Computed values

According to ωB97M-V//ωB97X-D3(BJ), the gas-phase protolysis WHCp2Cl + HCl → WCp2Cl2 + H2 has a Eckart tunneling factor at the highest transition state (100 °C) of 1.2, a Eckart tunneling factor at the highest transition state (200 °C) of 1.1, a Eckart tunneling factor at the highest transition state (300 °C) of 1.1 and a Eckart tunneling factor at the highest transition state (400 °C) of 1.1.
At the ωB97M-V//ωB97X-D3(BJ) level, the gas-phase silylation Ni(CH2CHCH2)Cp + Si2Cl6 → Ni(SiCl3)Cp + SiCl3CH2CHCH2 shows a Eckart tunneling factor at the highest transition state (100 °C, triplet path) of 1, a Eckart tunneling factor at the highest transition state (200 °C, triplet path) of 1, a Eckart tunneling factor at the highest transition state (300 °C, triplet path) of 1 and a Eckart tunneling factor at the highest transition state (400 °C, triplet path) of 1.
At the ωB97M-V//ωB97X-D3(BJ) level, the homogeneous gas reaction in which PtH(CH3)(CO)2 and BH3 swap ligands to yield PtH2(CO)2 and BH2CH3 shows a Eckart tunneling factor at the highest transition state (100 °C) of 1, a Eckart tunneling factor at the highest transition state (200 °C) of 1, a Eckart tunneling factor at the highest transition state (300 °C) of 1 and a Eckart tunneling factor at the highest transition state (400 °C) of 1.
At the ωB97M-V//ωB97X-D3(BJ) level, the gas-phase abstraction Al(CH3)2Cl + O → Al(CH2)(CH3)Cl + OH shows a Eckart tunneling factor at the highest transition state (100 °C) of 1, a Eckart tunneling factor at the highest transition state (200 °C) of 1, a Eckart tunneling factor at the highest transition state (300 °C) of 1 and a Eckart tunneling factor at the highest transition state (400 °C) of 1.
According to ωB97M-V//ωB97X-D3(BJ), the homogeneous gas reaction in which RhCl3 and SiH(CH3)3 swap ligands to yield RhHCl2 and SiCl(CH3)3 has a Eckart tunneling factor at the highest transition state (100 °C, singlet path) of 1, a Eckart tunneling factor at the highest transition state (200 °C, singlet path) of 1, a Eckart tunneling factor at the highest transition state (300 °C, singlet path) of 1 and a Eckart tunneling factor at the highest transition state (400 °C, singlet path) of 1.
According to ωB97M-V//ωB97X-D3(BJ), the gas-phase oxidative addition Rh(MeC(NMe)2)(CO) + CH3CH2I → Rh(MeC(NMe)2)(C2H5)I(CO) (Me-amd: N,N'-dimethylacetamidinate) has a Eckart tunneling factor at the highest transition state (100 °C) of 1, a Eckart tunneling factor at the highest transition state (200 °C) of 1, a Eckart tunneling factor at the highest transition state (300 °C) of 1 and a Eckart tunneling factor at the highest transition state (400 °C) of 1.
At the ωB97M-V//ωB97X-D3(BJ) level, the gas-phase protolysis Rh(C2H4)2Cp + HBr → Rh(C2H4)2Br + CpH shows a Eckart tunneling factor at the highest transition state (100 °C) of 1.1, a Eckart tunneling factor at the highest transition state (200 °C) of 1, a Eckart tunneling factor at the highest transition state (300 °C) of 1 and a Eckart tunneling factor at the highest transition state (400 °C) of 1.
At the ωB97M-V//ωB97X-D3(BJ) level, the gas-phase protolysis Sb(N(CH3)2)3 + CH3OH → Sb(N(CH3)2)2(CH3O) + HN(CH3)2 shows a Eckart tunneling factor at the highest transition state (100 °C) of 1.7, a Eckart tunneling factor at the highest transition state (200 °C) of 1.4, a Eckart tunneling factor at the highest transition state (300 °C) of 1.3 and a Eckart tunneling factor at the highest transition state (400 °C) of 1.2.
According to ωB97M-V//ωB97X-D3(BJ), the gas-phase abstraction Rh(EtCp)(cod) + OH → Rh(cyclo[C(CHCH3)CHCHCHCH])(cod) + H2O (cod: 1,5-cyclooctadiene) has a Eckart tunneling factor at the highest transition state (100 °C) of 1, a Eckart tunneling factor at the highest transition state (200 °C) of 1, a Eckart tunneling factor at the highest transition state (300 °C) of 1 and a Eckart tunneling factor at the highest transition state (400 °C) of 1.
At the ωB97M-V//ωB97X-D3(BJ) level, the vapor-phase protonolysis MeCpRh(chd) + HCOOH → Rh(HCOO)(chd) + MeCpH (MeCpH: 1-methylcyclopentadiene, chd: 1,3-cyclohexadiene) shows a Eckart tunneling factor at the highest transition state (100 °C) of 3.8, a Eckart tunneling factor at the highest transition state (200 °C) of 2.3, a Eckart tunneling factor at the highest transition state (300 °C) of 1.8 and a Eckart tunneling factor at the highest transition state (400 °C) of 1.5.
According to ωB97M-V//ωB97X-D3(BJ), the gas-phase protolysis Ni(CH2CHCH2)Cp + HBr → NiCpBr + CH3CHCH2 has a Eckart tunneling factor at the highest transition state (100 °C, triplet path) of 1, a Eckart tunneling factor at the highest transition state (200 °C, triplet path) of 1, a Eckart tunneling factor at the highest transition state (300 °C, triplet path) of 1 and a Eckart tunneling factor at the highest transition state (400 °C, triplet path) of 1.
At the ωB97M-V//ωB97X-D3(BJ) level, the gas-phase reaction Rh(hfac)(CO)2 + AlH(CH3)2 → RhH(CO)2 + Al(hfac)(CH3)2 (hfac: hexafluoroacetylacetonate) shows a Eckart tunneling factor at the highest transition state (100 °C) of 1, a Eckart tunneling factor at the highest transition state (200 °C) of 1, a Eckart tunneling factor at the highest transition state (300 °C) of 1 and a Eckart tunneling factor at the highest transition state (400 °C) of 1.
At the ωB97M-V//ωB97X-D3(BJ) level, the homogeneous gas reaction in which GeCl4 and In(CH3)3 swap ligands to yield GeCl3CH3 and In(CH3)2Cl shows a Eckart tunneling factor at the highest transition state (100 °C) of 1, a Eckart tunneling factor at the highest transition state (200 °C) of 1, a Eckart tunneling factor at the highest transition state (300 °C) of 1 and a Eckart tunneling factor at the highest transition state (400 °C) of 1.
At the ωB97M-V//ωB97X-D3(BJ) level, the gas-phase protolysis MoO2(acac)2 + N2H4 → MoO2(NH2NH)(acac) + Hacac (Hacac: acetylacetone (enol), acac: acetylacetonate) shows a Eckart tunneling factor at the highest transition state (100 °C) of 1, a Eckart tunneling factor at the highest transition state (200 °C) of 1, a Eckart tunneling factor at the highest transition state (300 °C) of 1 and a Eckart tunneling factor at the highest transition state (400 °C) of 1.
According to ωB97M-V//ωB97X-D3(BJ), the gas-phase ligand exchange Rh(CH2CHCH2)3 + Al(N(CH3)2)3 → Rh(CH2CHCH2)2(N(CH3)2) + Al(CH2CHCH2)(N(CH3)2)2 has a Eckart tunneling factor at the highest transition state (100 °C) of 1, a Eckart tunneling factor at the highest transition state (200 °C) of 1, a Eckart tunneling factor at the highest transition state (300 °C) of 1 and a Eckart tunneling factor at the highest transition state (400 °C) of 1.